Crystal  Symmetry  Case  Theory  Maximum atom-resolved spin moment [μ_B]
EuH2  Pnma  -1.5% (001) biaxial strain  SCAN  6.615
Cs4Ni3ZnF12  R-3m  -  PBE+U  1.840
LiNbO3-type MnSnO3  -  -  r²SCAN  4.475
MnHgF4  I4/mcm  -  PBE+U  4.690